## BaB6 (barium hexaboride) (space group Pm-3m, cubic)
AM05 results
calculated energy gap: 0.00 eV